First-principles data

compound, space group, system, method, remark, result
monoclinic Ru5Rh, "C2/m, #12", "(001) plane strained biaxially by +2.4%, remaining dimensions unchanged", PBEsol, -, average DOS within approximately ±0.4 eV of the Fermi level 0.951 states/eV per atom; E_strain 35.96 meV per atom; mean in-plane normal stress in the tension-positive convention 16.76 GPa
tetragonal Co5Mo3, "P4/mmm, #123", -, PBEsol, doubtful: it relaxed to a cell whose proportions differ from the given one's by over 8%, average DOS within approximately ±0.4 eV of the Fermi level 1.158 states/eV per atom; largest local spin magnetic moment μ_spin 1.221 Bohr magnetons